Calculated properties

compound & symmetry & system & method & remark & result \\
\hline
chalcopyrite AgInS$_2$ & - & Se$_{In}$ center, substitution level 1/8 & DFT-r2SCAN & - & lattice constant c 11.36 Å; mean distance from the doped site to its 4 nearest neighbours 2.598 Å; change in volume per atom -0.352 % \\
CoAl5 & P-3m1 & (10-10) surface, 12.1 Å film & PBEsol+SOC & - & work function 4.07 eV \\
Al$_4$Ga$_2$InP$_7$ & Imm2, No. 44 & neutral Va$_{Ga}$ center (site 1 of 2), 28-site supercell, all Δμ = 0 relative to the elemental phases & DFT-r2SCAN & - & formation energy 3.70 eV \\
Co$_8$W & I4/mmm, No. 139 & - & DFT-r2SCAN & doubtful: it includes the strain energy of another functional's geometry & formation energy 0.13 eV per atom \\
β-CoGa & - & Be$_{Ga}$ center, substitution level 1/16 & DFT-r2SCAN & - & substitution energy -0.10 eV \\
Ag$_3$Sc$_2$ & I4/mmm, No. 139 & (110) surface, 7.4 Å thick film & DFT-PBEsol & - & surface energy 1.27 J/m² \\
Ag$_3$AuIn & R3m, No. 160 & (11$\bar{2}$0) surface, 10.4 Å thick film & r2SCAN+SOC & doubtful: it includes the strain energy of another functional's geometry & surface energy 0.76 J/m² \\
Co$_3$Nb$_4$ & P6/mmm, No. 191 & - & DFT-PBEsol & - & elastic constant C33 437.6 GPa; elastic constant C44 81.47 GPa; highest zone-centre vibration of the computed cell 366.7 cm⁻¹; Poisson's ratio (Hill average) 0.283; longitudinal speed of sound in a polycrystal 6.423 km/s; transverse speed of sound in a polycrystal 3.534 km/s \\
Sc2TiNbGe2 & P-4m2 & - & r2SCAN+SOC & - & computed band gap 0.00 eV \\
Hf$_2$Si$_2$Ta & P4/mbm, No. 127 & (100) surface, 16.9 Å thick film & DFT-PBEsol & - & work function 4.05 eV \\
Al$_4$CuTi$_5$ & P4/mmm, No. 123 & neutral Va$_{Cu}$ center, calculated in a cell of 40 atoms & r2SCAN+rVV10 & - & density of states within about 0.4 eV of the Fermi level 0.848 states/eV per atom \\
NbRu$_2$Ti & P4/mmm, No. 123 & Ta$_{Nb}$ center, substitution level 1/8 & optB88-vdW & doubtful: the cells may differ in a second way, such as a distortion that only some of them made, so their differences needn't come from the stated change & density of states within about 0.4 eV of the Fermi level 0.793 states/eV per atom \\
Sc4Ag2ZnAl & R-3m & neutral Al vacancy, 32-atom cell, from the pure elements & DFT (LDA) & doubtful: it includes the strain energy of another functional's geometry & formation energy 2.08 eV \\
F$_6$MgMn$_2$ & R$\bar{3}$, No. 148 & (10$\bar{1}$1) surface, 9.2 Å thick film & DFT-PBEsol & - & computed band gap 2.41 eV \\
Ga$_3$InSSe$_2$Te & Pm, No. 6 & - & DFT-r2SCAN & doubtful: it includes the strain energy of another functional's geometry & energy of mixing from In4TeSe2S and Ga4TeSe2S in the Pm structure 27.16 meV/atom \\
Al$_2$BaPt & R3m, No. 160 & - & DFT-r2SCAN & - & lattice constant a 4.383 Å; lattice constant c 18.39 Å \\